With DD-PBE0 on HSE06 geometries, we obtain for Sc on Hf's site next to W on Hf's site in monoclinic HfO2 (space group P21/c) (charge +2, spin 1/2, about C1 symmetry, nucleus: Hf with 7 O at 2.04 to 2.25 Å, 2.25 Å from the atom with the most spin) (remark: the isotropic part lacks core polarization) a Hf-177 isotropic HFCC of -12.9 MHz and a dipolar ¹⁷⁷Hf hyperfine coupling constant T (A∥ = a_iso + 2T) of -0.57 MHz.